DFT results

When tetragonal SnBa3O5 (I4/mcm) is calculated with DFT (r2SCAN), the volume is 18.5 Å³/atom. When orthorhombic Co2VB4 (Immm) is calculated with DFT (r2SCAN), the particle elongation (Gibbs–Wulff construction) is 1.04, the Wulff shape flatness is 1.013, the weighted surface energy γ̄ (Wulff shape) is 2.67 J m-2, the energy of formation of a 5 nm nanocrystal is -0.342 eV atom⁻¹ and the Wadell sphericity of the Wulff polyhedron is 0.90. We ran DFT (r2SCAN) on tetragonal Al4Nb2Sc (I4/mmm) and found that its particle elongation (Gibbs–Wulff construction) is 1, its Wulff shape flatness is 1.07, its percentage of total facet area from the dominant form in the equilibrium morphology is 26 %, its weighted surface energy γ̄ (Wulff shape) is 1.93 J m-2, its energy of formation of a 5 nm nanocrystal is -0.174 eV atom⁻¹ and its Wadell sphericity of the Wulff polyhedron is 0.97. When orthorhombic Pd2Mg (Pnma) is calculated with DFT (r2SCAN), the total magnetic moment per atom is 0.00 Bohr magnetons per atom. When orthorhombic Pb2SrCl6 (Pnma) is calculated with DFT (r2SCAN), the density is 5.00 g/cm3, the energy above the lowest-energy combination of other phases is 5 meV atom⁻¹ and the cohesive energy is 3.57 eV atom⁻¹. When a (0001)-oriented surface of rhombohedral InGeTe3 (R-3) is calculated with HSE06, as a correction to r²SCAN+rVV10, the HSE06 ionization potential is 5.41 eV and the EA (HSE06, most stable surface) is 4.46 eV. When a (110)-oriented surface of cubic ordered Mg0.25Cd0.75Se (P-43m) is calculated with HSE06, as a correction to r²SCAN+rVV10, the HSE06 ionization potential is 6.48 eV and the EA (HSE06, most stable surface) is 4.44 eV. We ran the study of a defect (r²SCAN, against HSE06's band edges) on fluorine in an interstitial position (F_i) in brookite titanium(IV) oxide and found that its E_f(defect) at EF = (EV + EC)/2 for the most favorable chemical potentials is 2.78 eV and its formation energy of interstitial F at mid-gap, referenced to elemental F is 0.09 eV.